Calculated properties

crystal	symmetry	theory	reflectance (450 nm) [%]	reflectance (550 nm) [%]	reflectance (633 nm) [%]	reflectance (650 nm) [%]
Ag2AuCu2Pd2	C2/m	DFT-r2SCAN	54	59	63	64
AgAl3Ca	Cmcm	DFT-r2SCAN	58	55	55	54